* clean RuAl(110) surface, surface Ru atom (bonded to 6 Al and 4 Ru, and to C and O of the adsorbate; 0.1 Å above the adsorbate-free surface's top heavy atom) beside intact adsorbed CF3COOH, coverage 1.00 per nm²: PBEsol ΔSCF on r²SCAN+rVV10 geometries (remark: its lab check passed, but had no case like this) ΔBE(Ru 3d5/2) vs. the substrate peak 0.50 eV